DFT results

Within r2SCAN meta-GGA, Fe2Mn [C2/m] is found to have an elastic modulus c11 of 196 GPa, an elastic modulus c12 of 86.0 GPa, an elastic modulus c13 of 62.9 GPa, an elastic modulus c22 of 158 GPa, an elastic modulus c23 of 105 GPa and an elastic modulus c33 of 180 GPa. RuNi2Nb2 [P4/mbm] was studied in r2SCAN meta-GGA, where its elastic modulus c11 equals 345 GPa, its elastic modulus c12 equals 194 GPa, its elastic modulus c13 equals 184 GPa, its elastic modulus c33 equals 324 GPa, its elastic modulus c44 equals 90.8 GPa and its elastic modulus c66 equals 110 GPa. C20H22N4O6S2 [P-1] was studied in r2SCAN+rVV10, where its elastic modulus c11 equals 33.2 GPa, its elastic modulus c12 equals 11.2 GPa, its elastic modulus c13 equals 16.9 GPa, its elastic modulus c22 equals 18.8 GPa, its elastic modulus c23 equals 8.7 GPa and its elastic modulus c33 equals 28.5 GPa. AgTeSe4 [P2/c] was studied in r2SCAN+rVV10, where its elastic modulus c11 equals 54.9 GPa, its elastic modulus c12 equals 35.7 GPa, its elastic modulus c13 equals 33.3 GPa, its elastic modulus c22 equals 52.0 GPa, its elastic modulus c23 equals 27.5 GPa and its elastic modulus c33 equals 54.9 GPa. Within r2SCAN meta-GGA, SmB2C2 [P4/mbm] is found to have an elastic modulus c11 of 499 GPa, an elastic modulus c12 of 191 GPa, an elastic modulus c13 of 53.0 GPa, an elastic modulus c33 of 230 GPa, an elastic modulus c44 of 102 GPa and an elastic modulus c66 of 184 GPa. Within r2SCAN meta-GGA, Ga3CuSr2 [Fmmm] is found to have an elastic modulus c11 of 52.2 GPa, an elastic modulus c12 of 31.8 GPa, an elastic modulus c13 of 32.1 GPa, an elastic modulus c22 of 98.4 GPa, an elastic modulus c23 of 32.7 GPa and an elastic modulus c33 of 98.7 GPa. Y3NbO7 [C2221] was studied in r2SCAN meta-GGA, where its elastic modulus c44 equals 100 GPa, its elastic modulus c55 equals 95.3 GPa and its elastic modulus c66 equals 67.7 GPa. Within r2SCAN meta-GGA, Ni5Rh4Ir [C2/m] is found to have an elastic modulus c11 of 404 GPa, an elastic modulus c12 of 183 GPa, an elastic modulus c13 of 125 GPa, an elastic modulus c22 of 349 GPa, an elastic modulus c23 of 189 GPa and an elastic modulus c33 of 411 GPa. Mg2Pd3Ag [Cmmm] was studied in r2SCAN meta-GGA, where its elastic modulus c44 equals 69.5 GPa, its elastic modulus c55 equals 74.4 GPa and its elastic modulus c66 equals 46.1 GPa. Within r2SCAN meta-GGA, Pd6ZrSr [P4/mmm] is found to have an elastic modulus c11 of 183 GPa, an elastic modulus c12 of 95.7 GPa, an elastic modulus c13 of 93.3 GPa, an elastic modulus c33 of 172 GPa, an elastic modulus c44 of 54.7 GPa and an elastic modulus c66 of 69.8 GPa. Within r2SCAN meta-GGA, Os2CeB2 [Fddd] is found to have an elastic modulus c44 of 36.2 GPa, an elastic modulus c55 of 77.2 GPa and an elastic modulus c66 of 54.9 GPa. Within r2SCAN meta-GGA, CoZrB4 [Pbam] is found to have an elastic modulus c11 of 574 GPa, an elastic modulus c12 of 139 GPa, an elastic modulus c13 of 122 GPa, an elastic modulus c22 of 586 GPa, an elastic modulus c23 of 117 GPa and an elastic modulus c33 of 469 GPa. TiHf2ScP4 [P2/m] was studied in r2SCAN meta-GGA, where its elastic modulus c46 equals 35.0 GPa. Cu3VP4O16 [Pm] was studied in r2SCAN meta-GGA, where its elastic modulus c46 equals 12.0 GPa. Within r2SCAN+rVV10, ScTe2 [C2/m] is found to have an elastic modulus c46 of 16.3 GPa. Within r2SCAN+rVV10, C12H13N3O3 [P-1] is found to have an elastic modulus c11 of 24.8 GPa, an elastic modulus c12 of 4.9 GPa, an elastic modulus c13 of 7.9 GPa, an elastic modulus c22 of 35.7 GPa, an elastic modulus c23 of 17.2 GPa and an elastic modulus c33 of 50.2 GPa. CuNi2AsO6 [R3] was studied in r2SCAN+U, where its elastic modulus c15 equals 0.5 GPa. Al10Ru2Ca [Cmcm] was studied in r2SCAN meta-GGA, where its elastic modulus c11 equals 216 GPa, its elastic modulus c12 equals 59.3 GPa, its elastic modulus c13 equals 63.9 GPa, its elastic modulus c22 equals 249 GPa, its elastic modulus c23 equals 58.5 GPa and its elastic modulus c33 equals 210 GPa. Within r2SCAN+rVV10, Na5H29I2O24 [P-1] is found to have an elastic modulus c24 of -1.4 GPa, an elastic modulus c25 of -1.8 GPa, an elastic modulus c26 of 2.4 GPa, an elastic modulus c34 of -2.8 GPa, an elastic modulus c35 of -0.7 GPa and an elastic modulus c36 of 5.1 GPa. Sr2AsH [P2_1/c] was studied in r2SCAN+rVV10, where its elastic modulus c44 equals 23.1 GPa, its elastic modulus c55 equals 25.1 GPa, its elastic modulus c66 equals 31.8 GPa, its elastic modulus c15 equals 5.6 GPa, its elastic modulus c25 equals -5.3 GPa and its elastic modulus c35 equals -0.4 GPa. NaBa3RuO6 [R-3c] was studied in r2SCAN meta-GGA, where its elastic modulus c11 equals 165 GPa, its elastic modulus c12 equals 77.1 GPa, its elastic modulus c13 equals 52.2 GPa, its elastic modulus c33 equals 154 GPa, its elastic modulus c44 equals 42.6 GPa and its elastic modulus c14 equals -3.3 GPa. Within r2SCAN meta-GGA, RhFeCaP2 [I-4m2] is found to have an elastic modulus c11 of 225 GPa, an elastic modulus c12 of 55.0 GPa, an elastic modulus c13 of 50.2 GPa, an elastic modulus c33 of 119 GPa, an elastic modulus c44 of 75.5 GPa and an elastic modulus c66 of 49.1 GPa. Ba2CaCu3F14 [C2/c] was studied in r2SCAN meta-GGA, where its elastic modulus c46 equals -0.6 GPa. Al4Pt2La [Pnma] was studied in r2SCAN meta-GGA, where its elastic modulus c11 equals 192 GPa, its elastic modulus c12 equals 77.8 GPa, its elastic modulus c13 equals 82.8 GPa, its elastic modulus c22 equals 211 GPa, its elastic modulus c23 equals 82.7 GPa and its elastic modulus c33 equals 156 GPa.